gaseous Fe(OAc)3⁻, quintet, anion of: tris(acetato)iron
functional: ωB97X-D3(BJ)
ZPVE: 4.163 eV

gaseous GaMe3(thf)⁺, doublet, cation of: trimethyl(tetrahydrofuran)gallium
functional: ωB97X-D3(BJ)
ZPVE: 6.153 eV